[DFT (PBEsol)] elpasolite Rb2NaCuF6: largest spin moment on one atom = 1.091 μB
[HSE06 hybrid DFT] monoclinic magnesium hafnium titanium oxide (MgHfTi2O7) (C2), neutral Li_i center, 33 atoms/cell: largest shift of a host atom = 1.202 Å
[DFT (PBEsol)] Hf3S2SeTe3, neutral Se-on-Te antisite in a sheet, 36-atom cell, from the pure elements: formation energy = -0.74 eV
[r2SCAN meta-GGA] ruthenium silicide (Ru2Si), (010) slab, approximately 8 Å thick, with W on the outermost Ru sites: work function = 4.72 eV
[r²SCAN+D3(BJ)-ATM] tetragonal Cu3AsS4, O_S center, on 1 of 16 sublattice sites (remark: doubtful: the average over energy may be far from the value at the Fermi level itself, and can even change the other way): density of states within about 0.4 eV of the Fermi level = 0.167 states/eV per atom
[PET-MAD-S 1.6 (machine-learned potential)] orthorhombic Ti3MoRh intermetallic (Cmcm) (remark: without LO-TO splitting): highest zone-center phonon = 297 cm-1
[DFT (PBEsol)] beta-Si3N4 (P63/m), Nb_Si center, with 4.17% niobium: net spin moment of the cell = 1 μB
[BEEF-vdW] cubic Ta3SiGe4 (P-43m): volume = 25.0 Å³/atom
[DFT (PBEsol)] tetragonal calcium molybdenum oxide (CaMoO4) (P4/nbm) (remark: doubtful): hole mass (harmonic mean over directions) = 1.930 m_e
[rVV10] rhombohedral hafnium titanium telluride (Hf3TiTe8) (R-3m), two-dimensional crystal, 2-layer stack: cleavage energy = 0.39 J/m2
[r2SCAN meta-GGA] monoclinic Al4GaP3As2(010) slab (Cm), 5.9 Å thin film: surface energy = 0.99 J/m2
[r²SCAN+rVV10] rhombohedral SrNiCu2 intermetallic (R3m): density of states within about 0.4 eV of the Fermi level = 0.493 states/eV per atom
[r²SCAN+rVV10] CrInSe3 (Cmc21): calculated band gap = 0.43 eV
[HSE06 hybrid DFT] AgGaS2 (Pna21), (010) surface, 4.0 Å film: mean distance to the nearest neighbour = 2.252 Å, distance between the film's outermost nuclei = 3.095 Å, shortest distance between two atoms = 2.160 Å
[r2SCAN meta-GGA] monoclinic rubidium zinc indium arsenide (RbZnInAs2) (C2/m), (100) facet, 13.5 Å thin film: surface energy = 0.41 J/m2
[PET-OMat-S (machine-learned potential)] K2AgAuZrS4 (C222): volume = 27.0 Å³/atom
[DFT (PBEsol)] tetragonal Sc4CoCu3 intermetallic (P4/mmm), (110) facet, 11.2 Å thin film: density of states within about 0.2 eV of the Fermi level = 0.841 states/eV per atom, largest spin moment on one atom = 0.000 μB
[r2SCAN meta-GGA] rhombohedral Ba3SeO6 (R-3): lattice constant a = 6.129 Å, lattice constant c = 14.60 Å
[HSE06+D3(BJ)] trigonal WMo2S3Se3 (P3m1), neutral S_Mo center (next to 3 S and 3 Se), 36 atoms/cell: calculated gap between filled and empty levels = 0.324 eV, largest spin moment on one atom = 0.261 μB
[PET-OMAD-S+D3(BJ) (machine-learned potential)] tetragonal Sb2H8IBr (P4mm): formation energy = 0.05 eV/atom
[DFT-LDA] monoclinic iridium nickel selenide (IrNiSe4) (C2/m), two-dimensional crystal, 3-layer stack: work function = 5.47 eV
[HSE06 hybrid DFT] tetragonal Al5PSb4(100) slab (I-4), 9.5 Å thin film: electron affinity = 4.38 eV
[GW (G0W0 from r²SCAN)] orthorhombic Li5NBr2 (Immm): calculated widest gap near the Fermi level = 3.866 eV, calculated gap between filled and empty levels = 3.866 eV
[HSE12s] orthorhombic Ge5Si2C (Cmm2), neutral V_Si center, 32 atoms/cell: density of states within about 0.4 eV of the Fermi level = 0.175 states/eV per atom
[r2SCAN meta-GGA] MoSn5 (I4/mcm), (100) surface, 10.7 Å film: density of states within about 0.2 eV of the Fermi level = 0.525 states/eV per atom
[DFT (PBEsol)] monoclinic tin zirconium fluoride (Sn2ZrF8) (C2/m), Au_Sn center, on 1 of 6 sublattice sites (remark: doubtful): net spin moment of the cell = 0.000 μB, largest spin moment on one atom = 0.000 μB
[HSE06 hybrid DFT] NbCu2 (P6/mmm), (11-20) surface, 8.5 Å film (remark: doubtful: it includes the strain energy of another functional's geometry): surface energy = 2.27 J/m2
[HSE06 hybrid DFT] monoclinic Mg6InGa5 intermetallic (C2/m), (010) facet, 6.4 Å thin film: work function = 3.84 eV
[r2SCAN meta-GGA] monoclinic cesium beryllium chloride (CsBeCl3) (C2/m), I_Cl center (3-fold site), on 1 of 18 sublattice sites: substitution energy = 1.32 eV
[r2SCAN meta-GGA] orthorhombic Ca5MgZn2 intermetallic (Fmmm), neutral Zn_Mg center, relative to the pure elements, supercell of 32 atoms: formation energy = -0.28 eV
[SevenNet-0 (machine-learned potential)] SrNi6P2 (P4/mmm), neutral P vacancy, 36-atom cell, from the pure elements: formation energy = 2.58 eV
[DFT (PBEsol)] Sc4FeAl3 (P4/mmm), (110) surface, 6.8 Å film: density of states within about 0.2 eV of the Fermi level = 1.053 states/eV per atom